Compound & Symmetry & Method & Remark & Bulk over shear modulus & Longitudinal sound speed [km/s] & Transverse sound speed [km/s] & Mean sound speed [km/s] & Debye temperature [K] & Minimum lattice thermal conductivity [W/(m K)] \\
\hline
monoclinic Y$_5$Co$_2$ & C2/c, monoclinic & r2SCAN & metallic, and in good metals electrons carry most of the heat & 2.41 & 3.73 & 1.93 & 2.16 & 218 & 0.49 \\
rhombohedral Hf$_2$PS$_2$ & R$\bar{3}$m, rhombohedral & r2SCAN+rVV10 & metallic, and in good metals electrons carry most of the heat & 1.58 & 3.66 & 2.14 & 2.37 & 259 & 0.59 \\
Mg2Pd3Ag3 & Pmmm & r2SCAN & metallic, and in good metals electrons carry most of the heat & 2.39 & 4.50 & 2.33 & 2.61 & 308 & 0.80 \\
rhombohedral SiP$_2$S$_6$ & R3, rhombohedral & r2SCAN+rVV10 & - & 1.49 & 4.81 & 2.86 & 3.17 & 345 & 0.78 \\